First-principles data

r2SCAN predicts that the 193Ir Mössbauer spectrum of SrRhIrSi2 [I-4m2] has a quadrupole splitting (Ir) of 0.39 mm/s, a field gradient Vzz (Ir) of 2.50 ×10²¹ V/m² and a field gradient's asymmetry (Ir) of 0.00.
r²SCAN+rVV10 predicts that Ir-193 Mossbauer data on Ag2IrF8 [#12] has a quadrupole splitting (Ir) of 3.91 mm/s, a field gradient Vzz (Ir) of 25.0 ×10²¹ V/m² and a field gradient's asymmetry (Ir) of 0.29.
r2SCAN predicts that La5Ir2Cu [#140] has a field gradient Vzz (Ir) of -10.7 ×10²¹ V/m², a field gradient's asymmetry (Ir) of 0.73, a quadrupole coupling size (Ir) of 211 MHz and a highest NQR line (Ir) of 115 MHz.
r²SCAN + spin-orbit coupling gives Nb2Mn3Si [#194] a magnetic anisotropy constant of -0.13 MJ/m³ and a magnetic anisotropy energy of -0.022 meV per magnetic atom.
r2SCAN gives CsK2Np2O7 [P21/m] a formation energy of -2.78 eV/atom.
r2SCAN predicts that calcium dihydrogen diphosphate [#15] (at T = 600 K) has a four phonon percent of heat carrying phonons scattering of 15 and a tunnelling percent of conductivity of 31.
r²SCAN with HSE06's shift predicts that melt-quenched amorphous Ge49Te28Se23 (at.%) (remark: a learned potential made the glass; this method failed a lab check: Tauc gap, between like materials) has a computed Tauc gap of 0.542 eV.
r²SCAN+rVV10 gives Ba4AuAsI2 [#10] a net magnetic moment of 0.00 μB/atom.